monoclinic C6H7N3OS in P2_1/c, under 1 GPa | HSE06+D3 | computed band gap 3.3 eV